Calculated properties

| crystal | symmetry | system | theory | remark | result |
|---|---|---|---|---|---|
| two-atom system of uncharged K and Nb in free space | - | lowest electronic state found, positive if the Nb end is positive | scalar-relativistic r²SCAN | - | electric dipole moment at an internuclear distance of 1.2 Å 0.51 D; electric dipole moment at an internuclear distance of 1.3 Å 0.33 D; electric dipole moment at an internuclear distance of 1.4 Å -0.09 D; electric dipole moment at an internuclear distance of 1.5 Å -0.59 D; electric dipole moment at an internuclear distance of 1.6 Å -1.10 D; electric dipole moment at an internuclear distance of 1.8 Å -2.12 D |
| Cl/Si(100)-(2×1) (two Cl per dimer, one on each atom) | - | one impact of a neutral 25 eV Ar atom, incident along the normal, aimed at a point 0.1 Å from the middle of the widest gap between the top atoms, on a line that passes 1.90 Å from Si 1.2 Å below the top and 0.15 Å from Si 2.5 Å below the top, slab at 0 K, depths below the host's highest atom, negative above it | r²SCAN molecular dynamics | one trajectory, not a mean | kinetic energy (KE) of the substrate atoms at a simulation time of 37.3 fs 0.35 eV; kinetic energy (KE) of the substrate atoms at a simulation time of 43.4 fs 0.42 eV; kinetic energy (KE) of the substrate atoms at a simulation time of 56.9 fs 4.85 eV; kinetic energy (KE) of the substrate atoms at a simulation time of 102.7 fs 7.47 eV; kinetic energy (KE) of the substrate atoms at a simulation time of 268.3 fs 6.95 eV; kinetic energy (KE) of the substrate atoms at a simulation time of 388 fs 3.52 eV |
| free-standing (110) slab of tetragonal (P42/nmc) Hf0.5Zr0.5O2 with 7 cation layers | - | indexed on a 3.6 × 3.6 × 5.2 Å cell, Hf and Zr in alternate planes, bare | LDA on r²SCAN+rVV10 geometries | not checked against measurements | energy of the uncleaved crystal above the bulk monoclinic phase (space group P21/c) 84.7 meV per cation |
| gaseous CrOBr | - | name: bromooxochromium | ωB97M-V//ωB97X-D3(BJ) | not checked against measurements | E(neutral) − E(anion) with both at the neutral equilibrium geometry 1.80 eV; electron affinity E(optimized neutral) − E(optimized anion) 2.04 eV; vertical detachment energy (VDE) of the anion 2.27 eV |
| interstitial Cl in non-crystalline Ga2O3 | - | at a site where it rests at charge -1 as a chloride ion, with Cl bonded to Ga at 2.20 Å, Fermi level at the conduction band minimum, against ½Cl2 | HISS | a learned potential made the glass; not checked against measurements; one site in one model | energy required to form the defect in charge state -1 -2.08 eV |
| Al3Sc | Pm-3m, No. 221 | substitutional silicon impurity at the scandium site | r²SCAN | - | q_Bader(Si) -1.19 e; Si site moment, m(Si) 0.0 μB; trace of the relaxation volume tensor -1.7 Å^3; minimum Si-Al distance 2.78 Å |
| gaseous Ru(CO)4(NH3) | - | name: amminetetracarbonylruthenium | ωB97M-V//ωB97X-D3(BJ) | - | C 2p weight in the excess-electron MO of the fragmented anion 42 %; Ru 4d weight in the excess-electron MO of the fragmented anion 19 %; O 2p weight in the excess-electron MO of the fragmented anion 19 %; C 2s weight in the excess-electron MO of the fragmented anion 8 %; excess-electron orbital weight outside the occupied shells of the isolated atoms (dissociated anion) 8 %; r_rms of the excess-electron orbital (fragmented anion) 2.1 Å |
| θ-Al2O3 | C2/m | Hf on Al's site next to Si on Al's site, charge 0, Cs symmetry, atom: the defect's Si, with 4 O as neighbours | r²SCAN | - | on-site force constant along the stiffest axis (all other atoms fixed) 28.5 eV/Å²; on-site IFC (intermediate axis, other atoms fixed) 25.5 eV/Å²; on-site force constant along the softest direction (all other atoms fixed) 25.0 eV/Å² |
| CH3N(C)CH2(a) → CH3N(C)CH(a) + H(a) on the Rh(111) facet | - | - | rev-vdW-DF2 | this method missed its lab check | activation energy from the adsorbed reactant 0.79 eV |
| gaseous MnOBr2 | - | name: dibromooxomanganese | B2GP-PLYP-D3(BJ)//ωB97X-D3(BJ) | not checked against measurements | vertical detachment energy (VDE) of the anion 4.52 eV |
| vacant O site in amorphous In–Ga oxide (In:Ga = 1:2) | - | 180-atom sample no. 1, Fermi level at the conduction band minimum, against ½O2 | r²SCAN | a learned potential made the glass; not checked against measurements | minimum formation energy among the sites for charge 0 2.82 eV |
| gaseous InMe(Me-amd)⁺ | - | singlet, cation of: (N,N'-dimethylacetamidinato)(methyl)indium | ωB97X-D3(BJ) | - | zero-point energy EZP 4.592 eV |